Simulation summary

[PET-OMat-S (machine-learned potential)] trigonal PbSi3Ge4 (P3m1, no. 156): compression modulus = 57 GPa
[PBEsol] rhombohedral Ti2Ru3Ni (R-3m, no. 166): compression modulus = 238 GPa
[PBEsol] WRh4 (I4/m): compression modulus = 308 GPa
[PBEsol] tetragonal Sc2Te (I4/mmm, no. 139): compression modulus = 78 GPa
[HSE06] hexagonal Ti3In3Al2 (P-62m, no. 189): compression modulus = 103 GPa
[SG4] tetragonal TiPtO4 (I4_1md, no. 109): compression modulus = 242 GPa
[PET-OMAD-S (machine-learned potential)] hexagonal BaSb (P-6m2, no. 187): compression modulus = 29 GPa
[PBEsol] tetragonal Li2BrClF8 (P-4, no. 81): compression modulus = 9 GPa
[PET-MAD-S 1.6 (machine-learned potential)] rhombohedral ordered Cd0.4Mg0.6S0.6Se0.4 (R3m, no. 160): compression modulus = 54 GPa
[MACE-MPA-0 (machine-learned potential)] cubic WNi3 (Pm-3m, no. 221): compression modulus = 212 GPa
[PBEsol] cubic ordered SrTe0.25S0.75 (Pm-3m, no. 221): compression modulus = 47 GPa
[PBEsol] rhombohedral TaW2N3 (R32, no. 155): compression modulus = 391 GPa
[PET-OMat-S (machine-learned potential)] tetragonal Ba4Mg (I4/m, no. 87): compression modulus = 9 GPa
[LDA] KNaTeBr6 (P312): compression modulus = 18 GPa
[PET-OMat-S (machine-learned potential)] tetragonal ScAg2Si2 (I4/mmm, no. 139): compression modulus = 100 GPa
[MACE-MPA-0 (machine-learned potential)] tetragonal Mn2FeZn (P4/mmm, no. 123): compression modulus = 121 GPa
[PET-OMat-S+D3(BJ) (machine-learned potential)] CuIn3P2Te2 (P-4m2): compression modulus = 56 GPa
[SevenNet-0 (machine-learned potential)] triclinic SrGaB2S2O4 (P-1, no. 2) (remark: doubtful: it relaxed to a cell whose proportions differ from the given one's by over 8%): compression modulus = 67 GPa
[PET-OMat-S (machine-learned potential)] orthorhombic CaLaRuNi (Amm2, no. 38): compression modulus = 48 GPa
[HISS] cubic HfAg3S4 (P-43m, no. 215): compression modulus = 22 GPa
[PBEsol] monoclinic NaAsS2 (C2/c, no. 15): compression modulus = 26 GPa
[HSE06] HfZr2Ir6Pt3 (C2/m): compression modulus = 289 GPa
[PBEsol] Na6Al2As3P (Cm): compression modulus = 24 GPa
[PBEsol] trigonal HfVInN (P-3m1, no. 164): compression modulus = 156 GPa